First-principles data

Calculations on a vanadium-for-Si substitution adjacent to interstitial F in 4H-SiC [No. 186] (4H polytype, charge -2, spin 1, on the hexagonal site of Si, about Cs symmetry, nucleus: Si with 4 C at 1.82 to 1.90 Å, 3.11 Å from the atom with the most spin, mean of 2 alike) with DD-PBE0 on HSE06 geometries (remark: the isotropic part lacks core polarization) yield an isotropic part of the ²⁹Si hyperfine tensor of -12.7 MHz and a silicon-29 dipolar hyperfine coupling constant (A∥ − A_iso)/2 of -0.67 MHz.
With DFT-HSE06, we obtain for Au on Si's site next to Bi on Si's site in diamond cubic Si [Fd-3m] (charge +1, spin 3/2, about C3v symmetry, nucleus: Si with 4 Si at 2.34 to 2.36 Å, 6.4 Å from the atom with the most spin, mean of 3 alike) (remark: the ground state is unsure; the isotropic part lacks core polarization) an isotropic part of the ²⁹Si hyperfine tensor of -2.02 MHz and a silicon-29 dipolar hyperfine coupling constant (A∥ − A_iso)/2 of -1.29 MHz.
With r2SCAN on HSE06 geometries, we obtain for Co on Si's site in zinc-blende SiGe [F-43m] (an ordered alloy, charge -2, spin 3/2, about Td symmetry, nucleus: Si with 4 Ge at 2.40 to 2.41 Å, 5.53 Å from the atom with the most spin, mean of 6 alike) (remark: the isotropic part lacks core polarization) an isotropic part of the ²⁹Si hyperfine tensor of -0.65 MHz and a silicon-29 dipolar hyperfine coupling constant (A∥ − A_iso)/2 of -0.08 MHz.
Calculations on interstitial Rh in β-Si3N4 [P63/m] (charge -2, spin 1/2, about C3h symmetry, nucleus: Si with 4 N at 1.73 to 1.75 Å, 3.08 Å from the atom with the most spin, mean of 6 alike) with DD-PBE0 on HSE06 geometries (remark: this charge is never the stable one; the isotropic part lacks core polarization) yield an isotropic part of the ²⁹Si hyperfine tensor of 2.48 MHz and a silicon-29 dipolar hyperfine coupling constant (A∥ − A_iso)/2 of -0.30 MHz.
Calculations on C on N's site next to N on O's site in Si2N2O [Cmc21] (charge +1, spin 1/2, about C1 symmetry, nucleus: Si with 4 N at 1.69 to 1.87 Å, 1.87 Å from the atom with the most spin) with DD-PBE0 on HSE06 geometries (remark: the isotropic part lacks core polarization) yield an isotropic part of the ²⁹Si hyperfine tensor of 15.7 MHz and a silicon-29 dipolar hyperfine coupling constant (A∥ − A_iso)/2 of -0.66 MHz.
With PBEsol on HSE06 geometries, we obtain for Zr_Si-Zr_Si in quartz (SiO2) [No. 154] (charge -1, spin 1/2, about C1 symmetry, nucleus: Si with 4 O at 1.58 to 1.63 Å, 5.15 Å from the atom with the most spin) (remark: a lower, rearranged state exists; the isotropic part lacks core polarization) an isotropic part of the ²⁹Si hyperfine tensor of -13.0 MHz and a silicon-29 dipolar hyperfine coupling constant (A∥ − A_iso)/2 of -0.81 MHz.
Calculations on Al_Si-La_Hf in hafnon (HfSiO4) (charge -1, spin 1/2, about C1 symmetry, nucleus: Si with 4 O at 1.62 to 1.64 Å, 2.95 Å from the atom with the most spin) with PBEsol on HSE06 geometries (remark: the isotropic part lacks core polarization) yield an isotropic part of the ²⁹Si hyperfine tensor of 6.49 MHz and a silicon-29 dipolar hyperfine coupling constant (A∥ − A_iso)/2 of -0.40 MHz.